Calculated properties

Calculations on the reaction Si3H8(g) → SiH(SiH3)2* + H* (dissociative adsorption) at neighbouring atoms of two dimers in one row (bare Si and bare Si) on otherwise H-terminated Si(001)-(2×1) (surface cell area 2.36 nm²) with r²SCAN+rVV10 (remark: the saddle may be that of another motion) yield a Si-Si distance at the transition state (a bond that the reaction forms) of 3.37 Å, a H-Si distance at the transition state (a bond that the reaction forms) of 1.74 Å, a Si-H distance at the transition state (a bond that the reaction breaks) of 1.64 Å and a lower bound on the transition state's imaginary frequency of 37 cm-1.
With DFT (r2SCAN), we obtain for hexagonal Lu₅In₃ [#193] (DFT-r2SCAN optimised crystal structure) (remark: a lower, magnetic state may exist) a mean Fermi velocity of 2.20 ×10⁵ m/s.